According to r2SCAN, an O vacancy with 2 N in place of 2 O beside it near the interface of amorphous HfO2 on amorphous In3GaZn2O8 (0.5 Å into the amorphous In3GaZn2O8 from interface 1) (remark: one site in one model; shallow levels aren't counted; involves a charge at which two N have bonded as N2 or its anion; the defect moves or rebonds away from this site) has a stable defect charge at EF − EV = 0, with EV that of a-In3GaZn2O8 of 6 e and a charge state of lowest formation energy at the conduction band minimum of amorphous In3GaZn2O8 of 5 e.